DFT results

compound	symmetry	case	functional	result
Si5C3Sn2	Cm	-	MACE-MPA-0 (machine-learned potential)	cell volume per atom 16.3 Å³/atom
MoPt2Si2Ge	-	(010) film, about 9 Å thick (on the ordered crystal's own axes), with Ni for the outermost Si	r2SCAN meta-GGA	vacuum work function 4.70 eV
PdPtGe	I-4m2	Co substituting for Pt, 12.5% Co	BLYP	DOS near EF (about ±0.4 eV) 0.424 states/eV per atom
Rh3MnSc2	P-3m1	-	DFT (PBEsol)	magnetization M 0.75 Bohr magnetons per atom